DFT results

crystal, symmetry, case, functional, remark, energy relative to the Imm2 order [meV/atom]
GeSc2Se2Te2, "C2, no. 5", -, PBEsol, -, 2.401
Ti2HfCN2, "C2/m, no. 12", -, BLYP, doubtful: it includes the strain energy of another functional's geometry, -4.846
TiNbVN3, "C2/m, no. 12", -, revTPSS, doubtful: it includes the strain energy of another functional's geometry, -2.623
Hf2ZrCN2, "C2/m, no. 12", C2/m ordering, LDA, doubtful: it includes the strain energy of another functional's geometry, 0.500
Ga2AlSb3, "Cm, no. 8", -, RPBE, doubtful: it includes the strain energy of another functional's geometry, -0.295
HfZr2CN2, "C2, no. 5", C2 atomic arrangement with 56% mixed pairs, LDA, doubtful: it includes the strain energy of another functional's geometry, -1.289
Sn2SiGeO8, Pmmm, -, LAK, doubtful: it includes the strain energy of another functional's geometry, 16.83
Ga3AsSb2, "Cm, no. 8", Cm ordering, PBEsol, -, 0.000